Simulation summary

AgCrP2O8 (space group P-1), T/K = 300
functional: r²SCAN+U
median heat-carrier speed in the least thermally conductive direction: 1.6 km s⁻¹
median τ_ph (heat carriers, lowest-κ direction): 7.1 ps

BiLa3S6 (space group R-3), T/K = 600
functional: r²SCAN+rVV10
lattice thermal conductivity along the a axis: 1.5 W/(m K)
LTC along the b-axis: 1.5 W/(m K)
c-axis phonon thermal conductivity k_ph: 1.3 W/(m K)

Cd5B3O9F (space group Cm), electrons in the conduction band
functional: r²SCAN+SOC
peak τ-scaled power factor σS²/τ at 300 K: 2.6 ×10¹⁰ W/(m K² s)
peak τ-scaled power factor σS²/τ at 600 K: 7.2 ×10¹⁰ W/(m K² s)
peak τ-scaled power factor σS²/τ at 900 K: 13 ×10¹⁰ W/(m K² s)

Cu4TiTe4 (space group I-42m), at 600 K
functional: DFT-r2SCAN
50% quantile of the κ_L-weighted phonon frequency distribution for a 100 nm grain size: 36 cm-1
90% quantile of the κ_L-weighted phonon frequency distribution for a 100 nm grain size: 69 cm-1

cubic quadruple perovskite Mn7CdO12
functional: r²SCAN+U
Cd-projected mean phonon frequency: 79 cm-1
Mn-projected mean phonon frequency: 276 cm-1
O-projected mean phonon frequency: 387 cm-1

Ti4SiN3 (space group P63/mmc), T/K = 600
functional: DFT-r2SCAN
ω at 50% κ_ph accumulation: 139 cm-1
ω at 90% κ_ph accumulation: 245 cm-1

RhAsS (space group P213), at 600 K
functional: DFT-r2SCAN
50% quantile of the κ_L-weighted phonon frequency distribution for a 100 nm grain size: 99 cm-1
90% quantile of the κ_L-weighted phonon frequency distribution for a 100 nm grain size: 166 cm-1

LuSeO3F (space group P21/m)
functional: DFT-r2SCAN
ν of the strongest IR band: 660 cm-1
band strength A of the most intense IR absorption: 899 km/mol
total IR intensity: 3121 km/mol
max. polar LO freq.: 907 cm-1

Sc4Ge2O (space group I4/mmm)
functional: DFT-r2SCAN
average linear thermal expansion coefficient at 300 K: 13.5 ×10⁻⁶ K⁻¹
average Gruneisen parameter at 300 K: 1.94
isochoric temperature derivative of pressure at 300 K: 4.1 MPa/K
zero-point volume expansion: 0.58 % of volume
300 K volume: 18.39 A^3/atom
mass density at 300 K: 4.40 g/cc

Au2Ba5O8 (space group I4/mmm)
functional: DFT-r2SCAN
specific heat capacity at constant volume c_V (T = 298 K): 0.268 kJ/(kg K)

SmRbS2 (space group R-3m)
functional: r²SCAN+rVV10
formation energy per atom: -2.16 eV atom⁻¹

MgHg2Te3 (space group Cmc21)
functional: r²SCAN+SOC
remark: The undoped crystal's own electrons and holes change the coefficient by 10 μV/K or more up to 10¹⁸ per cm³ at 600 K and up to 10¹⁹ at 900 K, and the second set's often at heavier doping and lower temperature too. Those values, of which some even have their sign reversed, hang on the gap, and on giving electrons and holes the same relaxation time. r2SCAN usually makes a gap too narrow. HSE06 gives these bands a gap of 0.83 eV
intrinsic σ/τ along c at 300 K: 3.2e-05 ×10¹⁸ per Ω m s
intrinsic σ/τ along c at 600 K: 0.017 ×10¹⁸ per Ω m s
intrinsic σ/τ along c at 900 K: 0.17 ×10¹⁸ per Ω m s